triclinic PdTeBr2 (P-1) by a photodiode's simulation (drift-diffusion, with HSE06's gap and carriers and r²SCAN+rVV10's spectrum) (remark: for evenly absorbed light, since the calculation absorbs none) -> bandwidth (BW) as a photodiode 4.72 GHz, saturation current density J_sat 3482.1 A/cm²